First-principles data

compound  case  functional  remark  core-level Hf 4f7/2 binding-energy shift (relative to the substrate's own line) [eV]  initial-state part of the Hf 4f7/2 shift (relative to the substrate's own line) [eV]  final-state (screening) part of the Hf 4f7/2 shift (relative to the substrate's own line) [eV]
aminated monoclinic HfO2(001), with 3.8 bridging NH2 and 3.8 bridging OH per nm²  surface Hf atom (bonded to 6 O and N, and to F of the adsorbate; 1.4 Å below the adsorbate-free surface's top heavy atom) beside reacted XeF2 (split into Xe (with no bond to the surface) and 2 × F (on Hf)), coverage 0.95 per nm²  r2SCAN ΔSCF on r2SCAN+rVV10 geometries  its lab check passed, but had no case like this; the surface is metastable, as it has a lower form; other products may be lower; less sure for a transition metal in a compound  0.22  0.07  0.15